Computed values

Within r²SCAN+rVV10, a near-interface Ga dangling bond with three As back-bonds at HfO₂/GaAs(110) (1.0 Å into the GaAs from interface 2, the lower (110) face of GaAs against HfO2, total charge 0, reaction: Ga• + H2O → Ga-OH + H) (remark: one path at one site in one model; the released atom ends up bonded, not free; not checked against measurements) is found to have an apparent activation energy relative to the separated neutral dangling bond and gas-phase H₂O of 0.11 eV and a ΔE_FS vs. DB⁰ + H₂O(g) of -0.73 eV.